With HSE06 at r²SCAN's lattice, we obtain for Te_Si–Nᵢ in silicon (Si) (Cs-symmetric defect, net charge +1) a mean bond length d_N–Si from the defect N to its 3 nearest Si atoms (64-atom host supercell, 1×1×1 k-mesh) of 1.728 Å.